{"formula": "Ir₃Cu", "sg": "P4/mmm", "xc": "DFT-LDA", "DOS near EF (about ±0.2 eV) [states/eV per atom]": 0.697, "mean magnitude of the group velocity on the Fermi surface [10⁵ m/s]": 5.372}
{"formula": "SrCdSi", "sg": "P6₃/mmc", "xc": "WC", "DOS near EF (about ±0.2 eV) [states/eV per atom]": 0.184}
{"formula": "CaZnSi", "sg": "P6₃/mmc", "xc": "HSEsol", "DOS near EF (about ±0.2 eV) [states/eV per atom]": 0.154}
{"formula": "MgZrRuRh", "sg": "P4mm", "xc": "HSE", "DOS near EF (about ±0.2 eV) [states/eV per atom]": 0.340, "mean magnitude of the group velocity on the Fermi surface [10⁵ m/s]": 6.597}
{"formula": "NiZnTe", "sg": "F-43m", "xc": "HSE", "DOS near EF (about ±0.2 eV) [states/eV per atom]": 0.175, "mean magnitude of the group velocity on the Fermi surface [10⁵ m/s]": 5.087}
{"formula": "CuGa3Bi2Se2", "sg": "P-4m2", "xc": "DFT-LDA", "DOS near EF (about ±0.2 eV) [states/eV per atom]": 0.160, "VRH shear modulus G [GPa]": 23.62, "Young's modulus E in the Hill approximation [GPa]": 62.30, "elastic modulus C11 [GPa]": 93.53, "elastic modulus C12 [GPa]": 35.26, "elastic modulus C13 [GPa]": 46.46}
{"formula": "NbN", "sg": "Cm", "case": "at the lattice parameters of WN", "xc": "MGGAC", "DOS near EF (about ±0.2 eV) [states/eV per atom]": 0.255, "mean magnitude of the group velocity on the Fermi surface [10⁵ m/s]": 3.411}
{"formula": "HgScAu2Si2", "sg": "P-6m2", "case": "+4.5% biaxial strain in the (0001) plane, other dimensions held", "xc": "r2SCAN+SOC", "DOS near EF (about ±0.2 eV) [states/eV per atom]": 0.298, "E(ε) − E(0) [meV atom⁻¹]": 49.82, "avg. in-plane stress (+ = tension) [GPa]": 7.958}
{"formula": "Zr6Ge2Al", "sg": "P-62m", "xc": "r²SCAN", "DOS near EF (about ±0.2 eV) [states/eV per atom]": 0.980}
{"formula": "MoVIr₂", "sg": "P4/mmm", "xc": "GGA-PBEsol", "DOS near EF (about ±0.2 eV) [states/eV per atom]": 0.901, "mean magnitude of the group velocity on the Fermi surface [10⁵ m/s]": 4.510, "VRH shear modulus G [GPa]": 158.5, "Young's modulus E in the Hill approximation [GPa]": 407.9, "elastic modulus C11 [GPa]": 612.5, "elastic modulus C12 [GPa]": 93.23}
{"formula": "GeSiC", "sg": "P3m1", "case": "at 9 GPa", "xc": "r²SCAN", "DOS near EF (about ±0.2 eV) [states/eV per atom]": 0.174}
{"formula": "Ti₂NbMg", "sg": "P4/mmm", "case": "at the lattice parameters of Ti₂NbIn", "xc": "GGA-PBEsol", "DOS near EF (about ±0.2 eV) [states/eV per atom]": 1.232, "mean magnitude of the group velocity on the Fermi surface [10⁵ m/s]": 2.701, "intraband plasma frequency ωp (isotropic average) [eV]": 4.021, "intraband plasma energy for polarisation parallel to the basal plane [eV]": 4.102, "unscreened plasma frequency along c [eV]": 3.854, "mean ρ0 × λ over crystal directions [10⁻¹⁶ Ω m²]": 9.837}
{"formula": "ZnCu₆Si", "sg": "P-6m2", "xc": "r2SCAN+rVV10", "DOS near EF (about ±0.2 eV) [states/eV per atom]": 0.280}
{"formula": "InBi", "sg": "P4/nmm", "case": "shear strain of +1.5% between the [100] and [001] directions", "xc": "HLE17", "DOS near EF (about ±0.2 eV) [states/eV per atom]": 0.265, "mean magnitude of the group velocity on the Fermi surface [10⁵ m/s]": 6.564}
{"formula": "WRu₃", "sg": "P6₃/mmc", "xc": "r²SCAN", "DOS near EF (about ±0.2 eV) [states/eV per atom]": 1.026}
{"formula": "TiAu₅", "sg": "Cmmm", "xc": "PBEsol+SOC", "DOS near EF (about ±0.2 eV) [states/eV per atom]": 0.758, "max. atomic spin moment ms [μ_B]": 0.433, "largest single-atom μ_orb (magnitude) [μ_B]": 0.017}